defect chalcopyrite zinc thiogallate; DFT-r2SCAN; quadrupole coupling size (S): 16.8 MHz; highest NQR line (S): 8.73 MHz
Rb$_4$Ni$_3$F$_{10}$ (I4/mmm, #139); r²SCAN+U; magnetic moment: 0.00 μB/atom